Simulation summary

| compound | space group | theory | energy width ΔE of the hyperbolic window [eV] | average interband ε₂ between 800 and 2500 nm |
|---|---|---|---|---|
| BaNi2Ge2 | #139 | r2SCAN | 0.00 | 19 |
| La2RhZn3Ge4 | P-4m2 | r2SCAN | 0.00 | 41 |
| ScMoGe | P4/nmm | r2SCAN | 0.00 | 36 |
| SrLa4In5 | #123 | r2SCAN | 0.00 | 36 |
| Ti2PtCu | #123 | r2SCAN | 0.00 | 37 |
| La8RuZn2 | C2/m | r2SCAN | 0.00 | 54 |
| AgGa2Al3 | #12 | r2SCAN | 0.00 | 81 |
| LaInSnBi | #47 | r2SCAN+rVV10 | 0.00 | 49 |
| ScZr2Au | #99 | r2SCAN | 0.00 | 45 |
| Mg14AgAl | #123 | r2SCAN | 0.00 | 60 |
| YPtGa5 | #123 | r2SCAN | 0.00 | 27 |
| YPd4Zn2Al | #166 | r2SCAN | 0.00 | 29 |